An I atom (in I3Si; bonded to Si, and to Hf of the surface) of reacted SiI4 (split into I3Si (on Hf and O) and I (on Hf)) on hydroxylated m-HfO2(-111) slab with 2.3 singly coordinated and 2.3 bridge-bonded OH groups per nm² of surface (coverage 0.76 per nm²) was studied in PBEsol ΔSCF on r2SCAN+rVV10 geometries (remark: its lab check passed, but had no case like this; other products may be lower), where its I 3d5/2 core-level binding energy (CLBE, from the surface's pre-adsorption vacuum level, aligned to one measured peak) equals 625.64 eV.